First-principles data

RPBE//rev-vdW-DF2 predicts that the reaction Rh(Me-amd)(CO)* → Rh(Me-amd)* + CO* on Rh(111) (Me-amd: N,N'-dimethylacetamidinate) (remark: this method puts whole depositions too far uphill) has a reaction energy (each species adsorbed separately) of 0.67 eV.

r2SCAN+rVV10//rev-vdW-DF2 gives the elementary step Ta(NH3)Cl5* → Ta(NH2)Cl5* + H* on the N-terminated (10-11) surface of ε-phase TaN (remark: this method puts whole depositions too far uphill) a reaction energy (each species adsorbed separately) of 0.38 eV.

optB88-vdW//rev-vdW-DF2 predicts that the reaction cyclo[CCHCHCHCHCH]* → CHCHCHCHCHC* on Si-terminated C49-TiSi2(021) (axes a < c < b) (remark: not checked against measurements) has a reaction energy (each species adsorbed separately) of 0.48 eV.

r2SCAN+rVV10//rev-vdW-DF2 gives cleavage of CHNH2* into NH2* and CH* on IrSi(011) terminated by Si (axis convention b < a < c) (remark: not checked against measurements) a reaction energy (each species adsorbed separately) of 0.05 eV.

r2SCAN+rVV10//rev-vdW-DF2 gives the conversion of the adsorbates Al(CH3CH(CH2)CH3)3Cl and Ir(CO)3 into the adsorbates Al(CH3CH(CH2)CH3)2Cl and Ir(CH3CH(CH2)CH3)(CO)3 on IrAl(110) terminated by a mixed Al–Ir layer (remark: this method puts whole depositions too far uphill; a bond is so stretched that an adsorbate may be little more than its pieces; an adsorbate has partly split) a reaction energy (each species adsorbed separately) of -1.50 eV.

RPBE//r2SCAN+rVV10 gives the reaction H* + H* → H2(g) (recombinative desorption) at neighbouring atoms of two dimers in one row (Si-H and Ge-H) on Si0.75Ge0.25(001)-(2×1) at the Si in-plane lattice parameter (ε = −1.0%), otherwise clean (2.36 nm² cell) (remark: not checked against measurements; one random arrangement of the alloy) a reaction energy (to the separated products) of 0.82 eV, a reaction energy (to the adsorbed products, before desorption) of 0.84 eV and a desorption energy of the gaseous product of -0.03 eV.

RPBE//rev-vdW-DF2 gives the surface reaction CH2CH_ads → CH2_ads + CH_ads over Mo(111) (remark: not checked against measurements) a reaction energy (each species adsorbed separately) of -0.10 eV.

RPBE//r2SCAN+rVV10 predicts that the reaction SiMe2(C2H4CF3)(NMe2) → SiMe2(C2H4CF3)* + NMe2* (SiMe2(C2H4CF3)(NMe2) = (dimethylamino)dimethyl(3,3,3-trifluoropropyl)silane) on bare (110) face of tungsten (1.13 nm² cell) (remark: not checked against measurements) has a reaction energy (from the separated reactants to the adsorbed products, with the surface annealed) of -0.15 eV.

rev-vdW-DF2//r2SCAN+rVV10 gives the reaction SiH2(g) + Cl* → SiH2Cl* (insertion in a surface bond) at a surface Si atom that is rebonded to a step on Si(001)-(2×1):Cl with rebonded SB steps (4.73 nm² cell) (remark: not checked against measurements; a structure isn't fully relaxed; other bonds change too; the product isn't quite the equation's) a reaction energy (from the separated reactants to the product) of -1.14 eV.

rev-vdW-DF2 predicts that the reaction AlH(CH3CH(CH3)O)* → AlH* + CH3CH(CH3)O* on Al-terminated γ-TiAl(110) (remark: this method puts whole depositions too far uphill) has a reaction energy (each species adsorbed separately) of 0.20 eV.

rev-vdW-DF2 predicts that the reaction MoCl* → Mo* + Cl* on Mo/N-terminated β-Mo2N(001) (remark: this method puts whole depositions too far uphill) has a reaction energy (each species adsorbed separately) of 0.43 eV.

HSE06-D3(BJ)//r2SCAN+rVV10 gives the reaction Ru(dmbd)(CO)3 → RuC9H10O3(NH2)* (in which the surface's Si-N bond parts, with what it took from the surface in brackets; Ru(dmbd)(CO)3 = tricarbonyl(2,3-dimethylbutadiene)ruthenium) at a full inhibitor layer of acetic acid (bound by AcOH + NH2* → C2H3O2* + NH3; 4.3 per nm²), less one molecule per cell, on a-Si3N4 slab terminated by NH2 (4.3 nm⁻²) and NH (4.3 nm⁻²) (1.16 nm² cell) (remark: not checked against measurements; its edge-sharing tetrahedra may be unusually reactive; one patch of a glass that a learned potential made; the slab has a lower form) a reaction energy (from the separated reactants to the adsorbed products) of -0.65 eV.

RPBE//rev-vdW-DF2 gives the reaction N2* → 2 N* on Ir(111) precovered with 7.8 NH per nm² (1.03 nm² cell) (remark: not checked against measurements; the layer rearranges into a higher form than its reference, and a lower one may exist) a reaction energy (each species adsorbed separately) of 1.99 eV.

r2SCAN+rVV10//rev-vdW-DF2 predicts that the reaction Ti(N(CH3)2)3(NH3)(Cp)* → Ti(N(CH3)2)3(NH2)(Cp)* + H* on N/Ti-terminated TiN(100) (remark: this method puts whole depositions too far uphill) has a reaction energy (each species adsorbed separately) of 0.27 eV.

RPBE//r2SCAN+rVV10 predicts that the etch step HF(g) → F (on 3 Y) + H (on 1 O) (HF splitting its H-F bond, starting over Y and O) on clean bixbyite Y2O3(111) (1.94 nm² cell) (remark: not checked against measurements) has a reaction energy (from the separated reactants to the product) of -2.47 eV.

optB88-vdW//rev-vdW-DF2 gives the reaction Ni(Me-amd)* + O* → Ni* + CH3NC(CH3)(O)NCH3* on Ni(111) (Me-amd: N,N'-dimethylacetamidinate) (remark: this method puts whole depositions too far uphill) a reaction energy (each species adsorbed separately) of 1.53 eV.

PBE0-D3(BJ) on r2SCAN+rVV10 geometries gives the reaction Si-CH3 + HCl → Si-Cl + CH4 of one molecule with one Si-CH3 bond in Si36N22C28H54 model of a-SiCN:H at 39 at% H (at one 1.87 Å bond picked for a low transition state, with the attacked Si bonded to 1 N and 3 C, and the leaving C to 3 H and 1 Si at angles of 111°, 111° and 112° to the bond) (remark: the same calculation in r2SCAN+rVV10 missed its lab check on reaction energies; the glass is a bond-switching model) a reaction energy (from the free gas and the empty glass, with the by-product removed to the gas, negative if favourable) of -1.28 eV.

optB88-vdW//rev-vdW-DF2 predicts that RuCl(CO)3_ads → Ru(CO)3_ads + Cl_ads on aluminum-terminated RuAl(100) (remark: this method puts whole depositions too far uphill) has a reaction energy (each species adsorbed separately) of -1.36 eV.

RPBE//rev-vdW-DF2 predicts that the reaction NiCl2* → NiCl* + Cl* on Ni/Si-terminated NiSi(111) (remark: this method puts whole depositions too far uphill) has a reaction energy (each species adsorbed separately) of -0.87 eV.

r2SCAN+rVV10//rev-vdW-DF2 predicts that Me-amd* + SiH* formation from SiHN(C(CH3)(NCH3))(CH3)* on (100)-oriented, Co/Si-terminated CoSi (Me-amd: N,N'-dimethylacetamidinate) (remark: not checked against measurements; the slab's lower magnetic state isn't used) has a reaction energy (each species adsorbed separately) of -0.18 eV.

r2SCAN+rVV10//rev-vdW-DF2 predicts that the reaction NH* → H* + N* on Al/Ni-terminated NiAl(110) precovered with 10.7 O per nm² (0.94 nm² cell) (remark: not checked against measurements; the surface itself rearranges; the layer rearranges into a higher form than its reference, and a lower one may exist) has a reaction energy (each species adsorbed separately) of -0.16 eV.

rev-vdW-DF2 predicts that fluorine loss from adsorbed SiH2F (SiH2F* → SiH2* + F*) on the Mo/Si-terminated (110) slab of tetragonal MoSi2 (remark: not checked against measurements) has a reaction energy (each species adsorbed separately) of 0.13 eV.

r2SCAN+rVV10 gives the reaction SiMe3(NEt2) → C7H18NSi* + H* (by C-H scission; SiMe3(NEt2) = (diethylamino)trimethylsilane) on bare (111) face of copper (0.88 nm² cell) (remark: not checked against measurements) a reaction energy (from the separated reactants to the adsorbed products) of -0.32 eV.

optB88-vdW//rev-vdW-DF2 predicts that the CCHCHCHCHCC* + O* → CCHCHCCHCC* + OH* step on the (10-15) surface of Ru (remark: not checked against measurements) has a reaction energy (each species adsorbed separately) of 0.09 eV.

r2SCAN+rVV10//rev-vdW-DF2 gives CH3NH2_ads → CH2NH2_ads + H_ads on silicon-terminated CoSi2(111) (remark: not checked against measurements) a reaction energy (each species adsorbed separately) of 0.39 eV.

rev-vdW-DF2 gives the reaction SiHCl3* → SiCl3* + H* on Co(0001) (remark: not checked against measurements) a reaction energy (each species adsorbed separately) of -1.55 eV.

r2SCAN on r2SCAN+rVV10 geometries gives the reaction Si-N + HF → Si-F + H-N of one molecule with one Si-N bond in Si-rich a-SiN:H with 13 at.% H (Si52N56H16 model) (lowest found in a search over such bonds) (remark: the same calculation in r2SCAN+rVV10 missed its lab check on reaction energies; the glass is a bond-switching model) a reaction energy (from the free gas and the empty glass, negative if favourable) of -1.75 eV.

RPBE//r2SCAN+rVV10 predicts that the reaction C2H5* → H* + C2H4(g) (β-hydride elimination; the group's β H atom goes to a surface Ga atom that is bonded to its site) at the two atoms of one dimer (As-C2H5 and bare As) on GaAs (001) (beta2(2x4) reconstruction, otherwise clean) (the dimer is a top one, 2.55 nm² cell) (remark: not checked against measurements) has a reaction energy (to the separated products) of 1.06 eV, a reaction energy (to the adsorbed products, before desorption) of 1.15 eV and a desorption energy of the gaseous product of -0.09 eV.

rev-vdW-DF2 gives SiFI2_ads → SiFI_ads + I_ads on silicon-terminated NbSi2(10-12) (remark: not checked against measurements) a reaction energy (each species adsorbed separately) of -0.45 eV.

ωB97M-V//r2SCAN+rVV10 gives the reaction O-H* + HfCl4 → O-HfCl3* + HCl (first ligand exchange) on hydroxylated monoclinic HfO2(-111) with 2.3 terminal and 2.3 bridging OH/nm² (1.31 nm² cell) (remark: not checked against measurements) a reaction energy (from the separated reactants to the separated products) of -2.02 eV, a reaction energy (from the separated reactants to the adsorbed products, before desorption) of -2.34 eV and a desorption energy of the gaseous product of 0.32 eV.

r2SCAN+rVV10//rev-vdW-DF2 predicts that N(CH3)2_ads → CH3NCH2_ads + H_ads on silicon-terminated Mo3Si(110) (remark: not checked against measurements) has a reaction energy (each species adsorbed separately) of 0.41 eV.

rev-vdW-DF2//r2SCAN+rVV10 predicts that the reaction OH* + BuCCH → C6H9* + H2O (BuCCH = 1-hexyne) on a-Al2O3 slab with 7.2 surface OH per nm² (1.11 nm² cell) (remark: not checked against measurements; one patch of a glass that a learned potential made; the slab has a lower form) has a reaction energy (from the separated reactants to the adsorbed products) of 0.36 eV, a reaction energy (from the separated reactants to the separated products) of 1.39 eV, a reaction energy (from the separated reactants to the separated products, with the surface annealed) of 1.15 eV and a desorption energy of the gaseous product of 1.03 eV.